Calculated properties

Bi2SnZn (space group No. 122) / PET-OMat-S (machine-learned potential) / E_f 0.10 eV/atom
CoTi6Se2 (space group No. 189) / AM05 / E_f -0.73 eV/atom
Sr4SeS2Te (space group No. 47) / PBEsol / E_f -2.00 eV/atom
Au2CdPbS2Se2 (space group Fmm2) / PBEsol+D3 (remark: doubtful: it includes the strain energy of another functional's geometry) / E_f -0.13 eV/atom